Simulation summary

compound	symmetry	method	net magnetic moment μ [μ_B/atom]
Mn2CrSnS6	R3	r2SCAN+rVV10	1.2